interstitial H in the near-interface region of the Al2O3/Al0.25Ga0.75N(0001) system, 2.4 Å into amorphous Al2O3 from interface 1, Ga face (0001) of Al0.25Ga0.75N against Al2O3, bonded to 1 O at charge +1 and to 3 Al at charge -1 | hybrid DFT (HSE06) (remark: one site in one model; shallow levels aren't counted; its depth differs with its charge) | equilibrium charge state with EF = E_VBM of Al0.25Ga0.75N: 1 e | equilibrium charge state with EF at the conduction band edge of Al0.25Ga0.75N: -1 e